Simulation summary

formula; system; theory; remark; result
gas-phase reaction Mg(EtCp)2 + HF → Mg(EtCp)F + EtCpH; -; PBE0-D3(BJ); not checked against measurements; "298 K reaction enthalpy -21.4 kJ mol⁻¹; ΔrS(298 K, 1 bar) 57 J/(mol K)"
gas-phase reaction Ir(acac)(CO)2 → Ir(acac)(CO) + CO; acac: acetylacetonate; r2SCAN-D4//PBE0-D3(BJ); not checked against measurements; ΔHr(T = 298 K) 311.4 kJ mol⁻¹
gas-phase reaction Sb(vinyl)3 → SbH(vinyl)2 + C2H2; -; CCSD(T)//PBE0-D3(BJ); not checked against measurements; 298 K reaction enthalpy 155.0 kJ mol⁻¹
the gas-phase reaction InH2(NEtMe) → InH3 + MeN=CHMe; -; PBE0-D3(BJ); not checked against measurements; "298 K reaction enthalpy 98.4 kJ mol⁻¹; ΔrS(298 K, 1 bar) 153 J/(mol K)"
the gas-phase insertion NbI5 + SiF2 → Nb(SiF2I)I4; -; PW6B95-D3(BJ)//ωB97X-D3(BJ); the same calculation in ωB97M-V missed its lab check on transition metals' reaction enthalpies; ΔHr(T = 298 K) -144.1 kJ mol⁻¹
gas-phase reaction MoH2Cp2 + Si(O)(OSiH3)2 → MoH(OSiH(OSiH3)2)Cp2; "second reactant: a molecular model of a silanone, which is an Si=O; surface modeled: silica"; PBE0-D3(BJ)//ωB97X-D3(BJ); not checked against measurements; ΔHr(T = 298 K) -201.4 kJ mol⁻¹
silyl-transfer reaction GeCl₄ + Si₂H₆ → GeCl₃SiH₃ + SiH₃Cl in the gas phase; -; PBE0-D3(BJ)//ωB97X-D3(BJ); not checked against measurements; ΔHr(T = 298 K) -51.1 kJ mol⁻¹
gas-phase reaction CH3CH(CH3)NCCH2 → CH3CHCH2 + CH2CNH; -; CCSD(T)//PBE0-D3(BJ); not checked against measurements; ΔHr(T = 298 K) 83.2 kJ mol⁻¹